PET-OMAD-S (machine-learned potential) run on tetragonal Cd2ZnSe3 [I-4m2] (remark: without LO-TO splitting) finished: highest zone-center phonon = 205 cm-1